* ZrMgSc2 (R3m): r²SCAN atomic volume 24.1 Å3/atom